Calculated properties

## Ru(0001) with a quarter monolayer of atomic oxygen adsorbed at hcp hollows in a (2×2) arrangement, I atom (in HISi; bonded to Si, and to Ru of the surface) of reacted SiH2I2 (split into HISi (on O and Ru), H (on Ru) and I (on Ru)), coverage 0.99 per nm²
RPBE ΔSCF on r²SCAN+rVV10 geometries results
remark: its lab check passed, but had no case like this; other products may be lower
I 3d5/2 core-electron binding energy (CEBE) from E_F on a scale anchored to one measured line: 619.46 eV